When hexagonal Ru3YB2 (space group P6/mmm) is calculated with r2SCAN, the density of states within about 0.2 eV of the Fermi level is 0.601 states/eV per atom.

We ran PBEsol on monoclinic Co2Ta (space group C2/m) and found that its density of states within about 0.2 eV of the Fermi level is 0.843 states/eV per atom, its spin polarisation near the Fermi level is -13.89 %, its shear modulus (Hill average) is 107.4 GPa, its Young's modulus (Hill average) is 282.7 GPa, its largest spin moment on one atom is 0.247 μB and its Poisson's ratio (Hill average) is 0.316.

We ran LDA on CoAl6Ge2 (space group P-6) (-1.5% uniaxial strain along [11-20]) and found that its density of states within about 0.2 eV of the Fermi level is 0.321 states/eV per atom.

When Al2TaC2 (space group Immm) (at 3 GPa) is calculated with LDA, the density of states within about 0.2 eV of the Fermi level is 0.426 states/eV per atom.

We ran r2SCAN on tetragonal lithium tetrathioantimonate (space group I4/mmm) (4.5 GPa) (remark: doubtful: the average over energy may be far from the value at the Fermi level itself, and can even change the other way) and found that its density of states within about 0.2 eV of the Fermi level is 0.431 states/eV per atom.

When hexagonal AuBaP (space group P-6m2) (uniaxial strain ε = +0.5% along [0001]) is calculated with r2SCAN, the density of states within about 0.2 eV of the Fermi level is 0.089 states/eV per atom, the energy relative to the unstrained cell is 0.109 meV/atom and the uniaxial stress, positive in tension is 0.401 GPa.

We ran r2SCAN on Nb3Ir3Ge2Si (space group P-62m) and found that its density of states within about 0.2 eV of the Fermi level is 0.840 states/eV per atom.

We ran PBEsol on cubic GaCr4Mo (space group F-43m) and found that its density of states within about 0.2 eV of the Fermi level is 0.660 states/eV per atom, its shear modulus (Hill average) is 101.7 GPa, its Young's modulus (Hill average) is 267.7 GPa, its elastic constant C11 is 365.8 GPa, its elastic constant C12 is 181.6 GPa and its elastic constant C44 is 108.7 GPa.